Within sX-LDA, Na2LiTaSSe3 in Cm (remark: doubtful: it includes the strain energy of another functional's geometry) is found to have a mixing energy relative to Li3TaSSe3 and Na3TaSSe3 in the R3m structure of -3.051 meV atom⁻¹.